First-principles data

According to r2SCAN on r2SCAN+rVV10 geometries, a polar o-phase (Pca21) HfO₂ (101) film with 6 layers of metal ions and vacuum on both sides (polar axis c, with 1 × (F⁻ added on the positive face and O replaced by F on the negative face) per 36 Å² cell) (remark: not checked against measurements) has an E_surf (mean of both faces, relative to the crystal and free HF and H2O at 0 K) of 1.12 J/m2, an E_rel w.r.t. bulk monoclinic P21/c, HF(g) and H₂O(g) at 0 K of 486.4 meV per cation, a parent-crystal ΔE vs. bulk monoclinic (P21/c) of 61.7 meV per cation, a reaction energy per pair of surface charges added to the bare film, consuming HF and releasing H₂O (negative = favorable) of -4.369 eV and a vacuum level offset ΔE_vac (positive polar face minus negative polar face) of -0.41 eV.
According to PBEsol on r2SCAN+rVV10 geometries, a polar o-phase (Pca21) ZrO₂ (011) film with 8 layers of metal ions and vacuum on both sides (polar axis c, in-plane lattice relaxed, with areas as cut, with 1 × (OH⁻ added on the positive face and H⁺ added on the negative face) per 38 Å² cell) (remark: not checked against measurements) has an E_surf (mean of both faces, relative to the crystal and free H2O at 0 K) of 1.00 J/m2, an excess energy over the bulk monoclinic (P21/c) polymorph and free H₂O molecules at 0 K of 347.3 meV per cation and a parent-crystal ΔE vs. bulk monoclinic (P21/c) of 52.3 meV per cation.
According to one-shot HSE06 on r2SCAN+rVV10 orbitals and geometries, a polar o-phase (Pca21) Hf₀.₅Zr₀.₅O₂ (011) film with 8 layers of metal ions and vacuum on both sides (polar axis c, Hf and Zr in alternate planes, 1×2 cell, with 1 × (O²⁻ added on the positive face and O²⁻ taken off on the negative face) per 75 Å² cell) (remark: not checked against measurements) has an E_surf (mean of both faces) of 1.54 J/m2, an E − E(bulk monoclinic P21/c) of 515.6 meV per cation and a parent-crystal ΔE vs. bulk monoclinic (P21/c) of 66.1 meV per cation.